diamond cubic Si [Fd-3m], interstitial C next to interstitial N, charge -1 by r2SCAN (remark: such values missed their lab check; one k-point can split like atoms by about 0.3 eV; the frozen core may make Si's shifts 10 to 20% too large) => Si 2p BE(defective) − BE(pristine), initial state only, 2-atom mean for the higher-valued of 2 kinds of site at 4.2 Å from the defect centre -0.42 eV
4H-SiC [P63mc], interstitial O, 4H polytype, charge 0, on the C site with 4 Si at 1.88 to 1.90 Å by r2SCAN (remark: such values missed their lab check; the frozen core may make Si's shifts 10 to 20% too large) => Si 2p initial-state CLS (binding-energy scale, perfect-crystal reference) of one atom at a distance of 5.0 Å from the defect centre -0.16 eV
α-quartz SiO$_{2}$, Li$_\text{i}$-N$_\text{O}$ associate, q = 0 by r2SCAN (remark: such values missed their lab check; the frozen core may make Si's shifts 10 to 20% too large) => Si 2p initial-state CLS (binding-energy scale, perfect-crystal reference) of one atom at a distance of 1.9 Å from the defect centre -0.89 eV, Si 2p initial-state CLS (binding-energy scale, perfect-crystal reference) of one atom at a distance of 2.1 Å from the defect centre -1.10 eV, Si 2p binding energy shift from the defect-free crystal in the initial-state approximation, for one atom 3.4 Å from the defect centre (lower value of 2 site types at this distance) 0.05 eV, Si 2p BE shift vs. defect-free bulk in the initial-state approximation (single atom 3.4 Å from the defect centre, higher-valued of 2 environments at this distance) 0.50 eV, Si 2p initial-state CLS (binding-energy scale, perfect-crystal reference) of one atom at a distance of 3.6 Å from the defect centre 0.31 eV
hafnon (HfSiO$_{4}$), H$_\text{i}$-F$_\text{O}$ associate, q = 0 by r2SCAN (remark: such values missed their lab check; the frozen core may make Si's shifts 10 to 20% too large) => Si 2p initial-state CLS (binding-energy scale, perfect-crystal reference) of one atom at a distance of 1.5 Å from the defect centre -0.34 eV, Si 2p initial-state CLS (binding-energy scale, perfect-crystal reference) of one atom at a distance of 3.4 Å from the defect centre 0.03 eV
beta-Si$_{3}$N$_{4}$ [P6$_{3}$/m], As$_\text{N}$, charge state 0, at the N site coordinated by 3 Si at 1.73–1.74 Å by r2SCAN (remark: such values missed their lab check; the frozen core may make Si's shifts 10 to 20% too large) => mean Si 2p BE shift vs. defect-free bulk in the initial-state approximation (2 atoms 2.2 Å from the defect centre, lower-valued of 2 groups at this distance) -0.39 eV, Si 2p BE shift vs. defect-free bulk in the initial-state approximation (single atom 2.2 Å from the defect centre, higher-valued of 2 environments at this distance) -0.14 eV, Si 2p initial-state CLS (binding-energy scale, perfect-crystal reference) of one atom at a distance of 2.9 Å from the defect centre 0.16 eV, Si 2p ΔBE (initial state, defective minus perfect crystal, 2-atom average at 3.4 Å from the defect center) 0.11 eV, Si 2p ΔBE (initial state, defective minus perfect crystal, 2-atom average at 4.2 Å from the defect center) -0.18 eV
zinc-blende SiGe [F-43m], B on Si's site next to interstitial O, an ordered alloy, charge -1 by r2SCAN (remark: such values missed their lab check; one k-point can split like atoms by about 0.3 eV) => Si 2p initial-state CLS (binding-energy scale, perfect-crystal reference) of one atom at a distance of 5.3 Å from the defect centre -0.15 eV, Si 2p initial-state CLS (binding-energy scale, perfect-crystal reference) of one atom at a distance of 5.4 Å from the defect centre -0.28 eV